Simulation summary

At the r2SCAN+rVV10 level, C7H7ClCoN2O4 (C2/c) shows an elastic constant (C44) of 1.1 GPa, an elastic constant (C55) of 17.7 GPa, an elastic constant (C66) of 1.8 GPa, an elastic constant (C15) of -14.7 GPa, an elastic constant (C25) of -2.3 GPa and an elastic constant (C35) of -5.2 GPa.
According to r2SCAN meta-GGA, Co9 Gd1 Si2 (I4_1/amd, No. 141) has a formation energy of -0.21 eV/atom.
According to r2SCAN meta-GGA, Cd1 O6 Pt3 (Cmmm, No. 65) has a distance to the next valence band of 1.06 eV.
According to r2SCAN meta-GGA, F4 Pt1 (P2_12_12_1, No. 19) has a r2SCAN gap without the coupling of 1.54 eV.
At the r2SCAN meta-GGA level, Y3NiAg2In3 (P-62m) shows a resistivity times mean free path along worst axis of 32.3 ×10⁻¹⁶ Ω m².
At the r2SCAN+rVV10 shifted to the HSE06 gap level, Cs2VTeSe2 (C2/m) shows a computed onset above band gap of 0.17 eV, an onset of direct absorption at 10 per μm of 2.71 eV, a direct absorption at 589 nm of 0.13 per μm and an efficiency of an ideal solar cell 0.5 μm thick by direct absorption of 13.4 %.
At the r2SCAN meta-GGA level, Ta6O (C2/m) shows a colour CIELAB (L*) of 79, a colour CIELAB (a*) of 0.00, a colour CIELAB (b*) of 5 and a colour CIELAB (C*) of 5.
At the r2SCAN meta-GGA level, Cu1 Ir1 Mg3 Y3 Zn1 (P-6, No. 174) shows a states at the Fermi level per eV per atom of its element (Y 4d) of 1.42, a states at the Fermi level per eV per atom of its element (Ir 5d) of 0.34, a states at the Fermi level per eV per atom of its element (Cu 3d) of 0.093 and a states at the Fermi level per eV per atom of its element (Zn 3d) of 0.011.
At the r2SCAN meta-GGA level, Ru2 Si1 (Fd-3m, No. 227) shows a nearest neighbours (Ru–Si) of 2.38 Å.
According to r2SCAN meta-GGA, Ca1 Pd1 Sr2 (Pnma, No. 62) has a mean Bader charge (Sr) of 1.05 e, a mean Bader charge (Ca) of 0.62 e and a mean Bader charge (Pd) of -2.71 e.
At the r2SCAN+rVV10 level, K2 S1 Se2 V1 (P-1, No. 2) shows a net magnetic moment of 0.00 μB/atom.
At the HSE06 hybrid DFT level, K3SrF7 (Cm) shows a computed band gap of 2.68 eV.